Calculations on rhombohedral Al2InPdSc4 in R-3m with r²SCAN (remark: metallic, and in good metals electrons carry most of the heat) yield a bulk modulus divided by modulus of rigidity of 2.53, a longitudinal sound velocity vL of 5.29 km s⁻¹, a shear sound velocity of 2.69 km s⁻¹, a Debye velocity of 3.02 km s⁻¹, a Debye temperature (ΘD) of 332 K and a κ_min of 0.81 W/m-K.